hybrid DFT (HSE06) gives Ga_Si point defect close to the interface of amorphous SiO$_2$ on amorphous InGaZnO$_4$ (within a-SiO$_2$, 1.3 Å beyond interface 1, first shell of 4 O) (remark: one site in one model; this method missed its lab check) an a$_{iso}$ (17O, atom with the most spin, q = 0) of -44.9 MHz.